Simulation summary

r²SCAN gives tetragonal BiNi2Tb5 [I4/mcm] (remark: 4f moments left out) a net moment of 0.00 μB/atom.

r²SCAN gives rhombohedral AlLaH6 [R-3m] a net moment of 0.00 μB/atom.

r2SCAN+rVV10 gives orthorhombic CdBrCl [Pnma] a net moment of 0.00 μB/atom.

GGA-PBEsol predicts that LaNi2ThN4 [I-42m] has a net moment of 0.00 μB/atom.